* CoCp(CO)2 adsorbed on bare monoclinic ZrO2(-111), molecularly adsorbed at 0.75 per nm²: r2SCAN+rVV10 shortest bond from adsorbate Co to surface Zr 3.34 angstrom, shortest bond from adsorbate O to surface Zr 2.15 angstrom, shortest bond from adsorbate C to surface O 1.34 angstrom, largest Δd(C-O) on adsorption 0.141 angstrom, largest Δd(Co-C) on adsorption 0.132 angstrom, largest C-C bond length change upon adsorption -0.028 angstrom